DFT results

[DFT (PBEsol)] CoFe [Pm-3m], in shear on (110) along [001], other stresses relaxed (remark: past the first instability in PBEsol): strain normal to the shear plane at 21% shear strain = 6.4 %, strain normal to the shear plane at 24.5% shear strain = 8.0 %, strain normal to the shear plane at 28% shear strain = 9.6 %, strain normal to the shear plane at 31.5% shear strain = 11.1 %